| Compound | Symmetry | System | Method | Result |
|---|---|---|---|---|
| Cu₂O | Pn3̄m, cubic | - | r2SCAN | slope of E_g(T) at 300 K from lattice expansion alone 0.00 meV/K; lattice expansion contribution to the zero-point renormalization of the band gap -15 meV; lattice-expansion term of the band-gap renormalisation at 300 K -13 meV |
| CuAuAl₂Te₄ | I4̄, tetragonal | - | r2SCAN+rVV10 | Cu root mean square displacement (1D RMSD) at 298 K 0.137 Å; Au root mean square displacement (1D RMSD) at 298 K 0.169 Å; Al root mean square displacement (1D RMSD) at 298 K 0.111 Å; Te root mean square displacement (1D RMSD) at 298 K 0.110 Å |
| Be2GeSiN4 | I-4 | at 300 K | r2SCAN | cubic-to-harmonic force ratio in percent at classical thermal displacements 11; 100 × τ_4ph⁻¹/τ_total⁻¹ for heat-carrying modes 1; wave-like tunneling share of κ_L in percent 0.00 |
| TlSr₂NbO₆ | P2₁/c, monoclinic | - | r2SCAN | average on-site force constant of Tl 225 N/m; average on-site force constant of Sr 108 N/m; average on-site force constant of Nb 413 N/m; average on-site force constant of O 155 N/m |